Simulation summary

Compound & Symmetry & System & Theory & Result \\
\hline
Bi₃PS₃ & No. 11 & (0 1 0) face, slab thickness = 8.1 Å & PBEsol+D3(BJ) & theoretical E_g (direct) 0.706 eV \\
intermetallic MgZr₃Co₂ & No. 123 & - & PET-OMat-S (machine-learned potential) & lowest optical-branch frequency at the BZ center (negative for an imaginary mode) 54.66 cm-1 \\